{"compound": "bare InP(001)(2×4) mixed-dimer surface", "system": "reaction H2O(g) → OH* + H* (dissociative adsorption; OH goes to the In atom and H to the P atom) at the two atoms of one dimer (bare In and bare P), slab model with a 2.77 nm² lateral cell", "method": "rev-vdW-DF2//r2SCAN+rVV10", "remark": "not checked against measurements", "energy of adsorption before reaction, with negative values for bound states [eV]": -0.51, "energy of the product relative to the separated reactants [eV]": -0.34}
{"compound": "Si(100)-(2×1), with one OH and one H on each dimer, and every OH on the same side of the row", "system": "reaction O-H* + SiMe3(NMe2) → O-SiMe3* + HNMe2 (first ligand exchange), 1.18 nm² cell", "method": "rev-vdW-DF2//r2SCAN+rVV10", "remark": "not checked against measurements", "energy of adsorption before reaction, with negative values for bound states [eV]": -0.81, "energy of reaction between isolated reactants and isolated products [eV]": -0.91, "energy of reaction from isolated reactants to adsorbed products, before any product desorbs [eV]": -1.21, "desorption energy of the gaseous product [eV]": 0.30}
{"compound": "hydroxylated (101) surface of α-cristobalite SiO₂ with 4.9 single silanol groups nm⁻²", "system": "etch step (*O)2(*S)SiF + H2O(g) → (*O)(*S)SiF(OH) + *OH (H2O breaking the Si-O back bond; S in place of one of the site's O neighbours), periodic surface cell, 1.63 nm² in area", "method": "ωB97M-V//r2SCAN+rVV10 with a CCSD(T) cluster correction", "remark": "not checked against measurements", "energy of adsorption before the reaction step (negative if bound) [eV]": -0.61, "E(product) − E(separated reactants) [eV]": 0.43}
{"compound": "clean Si(001)-2×1", "system": "reaction PH3(g) → PH2* + H* (dissociative adsorption; PH2 goes to the Si atom and H to the P atom) at the two atoms of one dimer (bare Si and bare P), 2.36 nm² cell", "method": "RPBE//r2SCAN+rVV10", "remark": "not checked against measurements; the adsorbed state is at another site", "energy of adsorption before reaction, with negative values for bound states [eV]": -0.65}